At the r²SCAN level, cubic CuGa5O8 (F-43m, no. 216) shows a shear modulus of 64.7 GPa, a Young's modulus of 174 GPa, a Poisson ratio of 0.35, a density of 6.22 g/cm³, a hydrostatic bulk modulus of 188 GPa and a universal anisotropy index of 0.20.

According to r²SCAN, tetragonal CaIn2Ge (P4/mmm, no. 123) has a shear modulus of 23.3 GPa, a Young's modulus of 60.5 GPa, a Poisson ratio of 0.30, a density of 5.96 g/cm³, a hydrostatic bulk modulus of 49.6 GPa and a universal anisotropy index of 0.07.